[r2SCAN ΔSCF] In-Zn-O in the amorphous phase (In:Zn at. ratio 2:1), O atom (neighbours Zn at 1.92 Å (which has 4 O), In at 2.05 Å (5 O), In at 2.07 Å (6 O); 3.07 Å from the defect) at interstitial H (charge -1; as H on metal; nearest metals In at 1.8 Å, In at 2.0 Å, Zn at 2.9 Å, Zn at 3.1 Å and In at 3.4 Å) (remark: not checked against measurements; a learned potential made the glass; usually not the lowest form at this charge; without the cell's charged background, about 0.2 eV higher per unit of positive charge): O 1s core-level binding energy shift relative to the O average in the defect-free film = -0.54 eV
[B3LYP-D4/C-PCM] first transition state in the aqueous cleavage of the Si-O bond of Si(CH2OH)(OH)2-OSiH3 (a cluster model of a low-k film or a silane's monolayer) by F⁻, 3 further explicit waters, etchant at 1 mol/L, associative path; at this point: Si-F forms: Si–O distance to the leaving group = 1.683 angstrom, imag. freq. (abs. value) = 145 cm-1, internuclear distance of the nascent Si–F bond = 2.177 angstrom, angle of the bond being formed to the leaving-group bond = 176 degrees
[G0W0@ωB97X-D3(BJ)//ωB97X-D3(BJ)] gaseous SbBr2(NH2), name: amidodibromoantimony (remark: not checked against measurements): E_B of occupied level 2 (numbered from the HOMO, degenerate levels grouped) = 10.2 eV, E_B of occupied level 3 (numbered from the HOMO, degenerate levels grouped) = 10.4 eV, E_B of occupied level 4 (numbered from the HOMO, degenerate levels grouped) = 10.9 eV, E_B of occupied level 5 (numbered from the HOMO, degenerate levels grouped) = 11.2 eV, E_B of occupied level 6 (numbered from the HOMO, degenerate levels grouped) = 11.8 eV, E_B of occupied level 7 (numbered from the HOMO, degenerate levels grouped) = 12.7 eV
[ωB97M-V/SMD//B3LYP-D4] cleavage of the Si–Ge bond by aqueous F⁻ in the SiH2(OH)-GeH3 cluster model of SiGe, associative attack at 1 molar etchant, with 3 more water molecules included explicitly (remark: this method missed its lab check; no saddle was found, so a constrained structure stands in for it): activation free energy from the separated reactants to the first transition state (Si–F bond formation) at 25 °C = 31.6 kJ/mol